PET-OMat-S+D3(BJ) (machine-learned potential) run on Ba3Sc2WO9 (P-3m1, no. 164) finished: lowest optical phonon at the zone centre (negative if imaginary) = 96.68 cm⁻¹, mean lattice thermal conductivity at 300 K = 5.170 W/(m K), lattice thermal conductivity across the c axis at 300 K = 5.071 W/(m K), lattice thermal conductivity along the c axis at 300 K = 5.366 W/(m K), mean lattice thermal conductivity at 300 K with a single isotope of each element = 5.185 W/(m K)
r²SCAN+D3(BJ)-ATM run on BaBiSbO6 (P312, no. 149), constrained to the BaBiAsO6 lattice finished: lowest optical phonon at the zone centre (negative if imaginary) = 104.1 cm⁻¹, mean electronic relative permittivity = 3.553, long-wavelength refractive index (mean over directions) = 1.885, birefringence (extraordinary less ordinary index) = -0.162
PBEsol run on LaYSeS (R3m, no. 160) finished: lowest optical phonon at the zone centre (negative if imaginary) = 122.5 cm⁻¹, resistivity from phonons at 300 K (in the basal plane) = 20.71 μΩ cm, resistivity from phonons at 300 K (along c) = 48.05 μΩ cm, electron-phonon coupling constant λ = 0.313, electrons' mean free path at 300 K = 7.878 nm
PBEsol run on YGdAl4 (F-43m, no. 216) finished: lowest optical phonon at the zone centre (negative if imaginary) = 132.7 cm⁻¹
PBEsol run on Al3AsSb2 (Imm2, no. 44), at a pressure of 4.5 GPa finished: lowest optical phonon at the zone centre (negative if imaginary) = 53.10 cm⁻¹, mean lattice thermal conductivity at 300 K = 25.17 W/(m K), mean lattice thermal conductivity at 300 K with a single isotope of each element = 25.57 W/(m K)
HSE06 run on A15 V3Sn (Pm-3n), +0.5% biaxial strain in the (001) plane finished: lowest optical phonon at the zone centre (negative if imaginary) = 89.34 cm⁻¹
CAM-B3LYP run on Ba2CuAuO4 (C2/m, no. 12) finished: lowest optical phonon at the zone centre (negative if imaginary) = 43.14 cm⁻¹
r²SCAN+D3(BJ) run on BeAuVO4 (I-4, no. 82) finished: lowest optical phonon at the zone centre (negative if imaginary) = -67.68 cm⁻¹
HSE06 run on Y4HfZrN6 (C2/m, no. 12), ε_biax = -3.6% in the (001) plane finished: lowest optical phonon at the zone centre (negative if imaginary) = 136.7 cm⁻¹
LDA run on ZrSnO4 (Cmmm, no. 65), at a pressure of 4 GPa finished: lowest optical phonon at the zone centre (negative if imaginary) = 76.49 cm⁻¹
GFN1-xTB (tight binding) run on Zr3S2Se4 (P-3m1, no. 164), ε_biax = -1% in the (0001) plane (remark: doubtful: it relaxed to a cell whose proportions differ from the given one's by over 8%) finished: lowest optical phonon at the zone centre (negative if imaginary) = 19.12 cm⁻¹
PBEsol run on Li3TaSe2Te2 (Cmm2, no. 35), +0.75% uniaxial strain parallel to [010] finished: lowest optical phonon at the zone centre (negative if imaginary) = 34.33 cm⁻¹, mean electronic relative permittivity = 4.010, long-wavelength refractive index (mean over directions) = 2.002
HSE06 run on Mo2W5 (R-3m, no. 166) finished: lowest optical phonon at the zone centre (negative if imaginary) = 150.7 cm⁻¹
r²SCAN run on TiCu2Co2 (I4/mmm, no. 139) finished: lowest optical phonon at the zone centre (negative if imaginary) = 154.7 cm⁻¹
PET-MAD-S 1.6 (machine-learned potential) run on Zr2VMo2 (R-3m) finished: lowest optical phonon at the zone centre (negative if imaginary) = 142.5 cm⁻¹
HSE06 run on BaPtNiAs2 (I-4m2, no. 119) finished: lowest optical phonon at the zone centre (negative if imaginary) = -77.09 cm⁻¹
MACE-MPA-0 (machine-learned potential) run on FeCo2AlC (P4/mmm), +2% biaxial strain in the (100) plane, other dimensions held finished: lowest optical phonon at the zone centre (negative if imaginary) = 107.7 cm⁻¹
HSE06 run on MgHfIrAl (F-43m) finished: lowest optical phonon at the zone centre (negative if imaginary) = 142.0 cm⁻¹
PBEsol run on Al4PAs3 (R3m, no. 160), at a pressure of 2 GPa finished: lowest optical phonon at the zone centre (negative if imaginary) = 57.40 cm⁻¹, mean lattice thermal conductivity at 300 K = 46.48 W/(m K), lattice thermal conductivity across the c axis at 300 K = 50.73 W/(m K), mean lattice thermal conductivity at 300 K with a single isotope of each element = 46.48 W/(m K)
r²SCAN run on CeFeGe3 (I4mm, no. 107) finished: lowest optical phonon at the zone centre (negative if imaginary) = 100.5 cm⁻¹
PBEsol run on Cd2Zn3Te5 (I-4m2, no. 119), constrained to the Mg2Zn3Te5 lattice finished: lowest optical phonon at the zone centre (negative if imaginary) = 31.47 cm⁻¹
r²SCAN run on LaY2LuO6 (P3m1, no. 156), ε_biax = -0.5% in the (0001) plane finished: lowest optical phonon at the zone centre (negative if imaginary) = 67.41 cm⁻¹, mean electronic relative permittivity = 4.253, long-wavelength refractive index (mean over directions) = 2.062, birefringence (extraordinary less ordinary index) = -0.045
PET-MAD-S 1.6 (machine-learned potential) run on CdHgSTe (Pmm2), -0.8% biaxial strain in the (001) plane finished: lowest optical phonon at the zone centre (negative if imaginary) = 16.53 cm⁻¹
HSE06 run on TiRhCuGa (F-43m, no. 216), +2.4% biaxial (111) strain at constant perpendicular cell length finished: lowest optical phonon at the zone centre (negative if imaginary) = 73.41 cm⁻¹
MACE-MPA-0 (machine-learned potential) run on Li2TlInI4 (P2/m, no. 10) finished: lowest optical phonon at the zone centre (negative if imaginary) = 17.42 cm⁻¹
r²SCAN run on AuGaTe2 (I-42d, no. 122) finished: lowest optical phonon at the zone centre (negative if imaginary) = 19.81 cm⁻¹
HSE06 run on Be2ZnHgS4 (P-42m), +1% biaxial strain in the (001) plane finished: lowest optical phonon at the zone centre (negative if imaginary) = 67.99 cm⁻¹
PBEsol run on BeInAlSe4 (I-4) finished: lowest optical phonon at the zone centre (negative if imaginary) = 77.75 cm⁻¹, mean electronic relative permittivity = 7.186, mean lattice thermal conductivity at 300 K = 6.778 W/(m K), lattice thermal conductivity across the c axis at 300 K = 6.760 W/(m K), lattice thermal conductivity along the c axis at 300 K = 6.815 W/(m K), mean lattice thermal conductivity at 300 K with a single isotope of each element = 6.939 W/(m K)
MACE-MPA-0 (machine-learned potential) run on Rb6OTe2 (Fm-3m, no. 225) finished: lowest optical phonon at the zone centre (negative if imaginary) = -28.49 cm⁻¹
MACE-MPA-0 (machine-learned potential) run on Nb10ReNi (I4/mmm, no. 139) finished: lowest optical phonon at the zone centre (negative if imaginary) = 70.19 cm⁻¹
PET-MAD-S 1.6 (machine-learned potential) run on LuMoO4Cl (P-1, no. 2) finished: lowest optical phonon at the zone centre (negative if imaginary) = 52.93 cm⁻¹
PET-OMAD-S+D3(BJ) (machine-learned potential) run on Li2HfI6 (R-3, no. 148) finished: lowest optical phonon at the zone centre (negative if imaginary) = 54.37 cm⁻¹